DFT results

We ran SevenNet-0 (machine-learned potential) on tetragonal TaNbRu$_3$Co$_3$ intermetallic (P4mm) and found that its lowest zone-center optical phonon frequency (negative if imaginary) is 76.98 1/cm.

We ran WC on tetragonal AuCuIn$_2$Te$_4$ (gold copper indium telluride) (I-42m) and found that its lowest zone-center optical phonon frequency (negative if imaginary) is 30.45 1/cm.

When tetragonal H$_4$LiNS$_4$W (I-4) is calculated with HSE06+D3(BJ), the lowest zone-center optical phonon frequency (negative if imaginary) is -171.0 1/cm.

We ran HSE06 on tetragonal LuNa$_2$GaS$_4$ (lutetium sodium gallium sulfide) (I-4) (in the LuAg$_2$GaS$_4$ lattice) and found that its lowest zone-center optical phonon frequency (negative if imaginary) is 50.04 1/cm.

We ran r2SCAN on Fe2Ni3Au (P4/mmm) (remark: doubtful: it relaxed to a cell whose proportions differ from the given one's by over 8%) and found that its lowest zone-center optical phonon frequency (negative if imaginary) is 77.20 1/cm.

When rhombohedral SnBi$_2$Te$_4$ (tin bismuth telluride) (R-3m) is calculated with rVV10, the lowest zone-center optical phonon frequency (negative if imaginary) is 28.78 1/cm.

When tetragonal Ge$_9$Si (I-4m2) (uniaxially strained by +0.8% along [110]) is calculated with Tersoff (force field), the lowest zone-center optical phonon frequency (negative if imaginary) is 80.83 1/cm.

We ran PET-MAD-S 1.6 (machine-learned potential) on Sr5CaO6 (C2/m) and found that its lowest zone-center optical phonon frequency (negative if imaginary) is 109.5 1/cm, its average lattice thermal conductivity at 300 K is 5.828 W m⁻¹ K⁻¹ and its average lattice thermal conductivity of the isotopically pure crystal at 300 K is 5.840 W m⁻¹ K⁻¹.

When tetragonal LuAu$_2$GaS$_4$ (lutetium gold gallium sulfide) (I-4) is calculated with r2SCAN, the lowest zone-center optical phonon frequency (negative if imaginary) is -42.47 1/cm.

When trigonal Cd$_5$Hg$_3$S$_8$ (cadmium mercury sulfide) (P3m1) is calculated with Stillinger-Weber (force field), the lowest zone-center optical phonon frequency (negative if imaginary) is 26.66 1/cm.

When orthorhombic Hg$_5$S$_4$Se (Imm2) is calculated with PET-OMat-S (machine-learned potential), the lowest zone-center optical phonon frequency (negative if imaginary) is 24.22 1/cm.

We ran PET-OMAD-S (machine-learned potential) on monoclinic CaNP (P2$_1$/m) (in the CaAsN lattice) and found that its lowest zone-center optical phonon frequency (negative if imaginary) is 122.3 1/cm.

We ran r2SCAN on trigonal Al$_3$In$_3$P$_2$Sb$_4$ (P3m1) (at p = 6 GPa) and found that its lowest zone-center optical phonon frequency (negative if imaginary) is 25.31 1/cm.

When tetragonal Ag$_3$RbS$_2$ (silver rubidium sulfide) (P-4m2) (at p = 0.5 GPa) is calculated with LDA, the lowest zone-center optical phonon frequency (negative if imaginary) is -64.98 1/cm.

We ran PBEsol on L12 Pd3Sn (Pm-3m) (+2% biaxial strain in the (110) plane) and found that its lowest zone-center optical phonon frequency (negative if imaginary) is 101.7 1/cm.

When Li2AlIrO4 (P2/m) is calculated with LDA, the lowest zone-center optical phonon frequency (negative if imaginary) is 173.7 1/cm.

We ran r2SCAN on rhombohedral Mg$_2$STe$_4$Zn$_3$ (R3m) and found that its lowest zone-center optical phonon frequency (negative if imaginary) is 27.65 1/cm.

When tetragonal Cs$_3$RbTe$_2$ (cesium rubidium telluride) (P-4m2) (under biaxial strain of +0.75% in the (001) plane) is calculated with HSE06, the lowest zone-center optical phonon frequency (negative if imaginary) is 35.54 1/cm.

We ran PBEsol on orthorhombic CaAuAg intermetallic (Imm2) and found that its lowest zone-center optical phonon frequency (negative if imaginary) is 48.62 1/cm.

When rhombohedral GaInSSe (R3m) is calculated with r²SCAN+D3(BJ), the lowest zone-center optical phonon frequency (negative if imaginary) is 20.10 1/cm.

We ran r2SCAN on rhombohedral In$_3$AlSe$_6$ (indium aluminum selenide) (R3) (under biaxial strain of +1.5% in the (0001) plane, other dimensions fixed) and found that its lowest zone-center optical phonon frequency (negative if imaginary) is 52.87 1/cm.

We ran PBEsol on tetragonal BrLa$_3$O$_4$ (P4/mmm) and found that its lowest zone-center optical phonon frequency (negative if imaginary) is 28.48 1/cm, its relative permittivity ε$_r$ (electronic contribution, averaged over directions) is 4.528, its directionally averaged long-wavelength refractive index is 2.128 and its birefringence (n$_e$ − n$_o$) is -0.167.

When CuHg2InTe4 (I-42m) is calculated with PET-OMAD-S (machine-learned potential), the lowest zone-center optical phonon frequency (negative if imaginary) is 24.14 1/cm.

We ran PBEsol on orthorhombic Ca$_2$CdO$_3$ (calcium cadmium oxide) (Immm) and found that its lowest zone-center optical phonon frequency (negative if imaginary) is -195.7 1/cm.

When trigonal HfSn$_2$Te$_6$ (hafnium tin telluride) (P-3m1) (under biaxial strain of +1% in the (0001) plane) is calculated with r²SCAN+D3(BJ), the lowest zone-center optical phonon frequency (negative if imaginary) is 14.56 1/cm.

When BeSe (P42/mnm) (-2% uniaxial strain along [001]) is calculated with GFN1-xTB (tight binding), the lowest zone-center optical phonon frequency (negative if imaginary) is 57.03 1/cm.

We ran PBEsol on Ta2AgPt5 (P4/mmm) and found that its lowest zone-center optical phonon frequency (negative if imaginary) is 87.65 1/cm, its phonon resistivity ρ$_{ph}$ perpendicular to c at T = 300 K is 17.55 uOhm cm, its c-axis electron-phonon resistivity at 300 K is 16.92 uOhm cm, its dimensionless electron–phonon coupling λ$_{el}$-ph is 0.213 and its mean free path l$_e$ of conduction electrons at 300 K is 11.38 nm.

When rhombohedral CuAlTe$_2$ (copper aluminum telluride) (R3m) is calculated with HSE06, the lowest zone-center optical phonon frequency (negative if imaginary) is 42.76 1/cm.

We ran PBEsol on tetragonal Zr$_5$Cr intermetallic (P4/mmm) and found that its lowest zone-center optical phonon frequency (negative if imaginary) is 60.00 1/cm.

We ran HSE06+D3(BJ) on MgAu2F8 (C2/m) (-4.5% biaxial strain in the (001) plane) and found that its lowest zone-center optical phonon frequency (negative if imaginary) is -41.20 1/cm.

When cubic BeO$_2$ (beryllium oxide) (Pa-3) is calculated with SevenNet-0 (machine-learned potential), the lowest zone-center optical phonon frequency (negative if imaginary) is -221.9 1/cm.

When hexagonal LuCuO$_2$ (lutetium copper oxide) (P6$_3$/mmc) is calculated with PET-OMAD-S (machine-learned potential), the lowest zone-center optical phonon frequency (negative if imaginary) is 28.39 1/cm.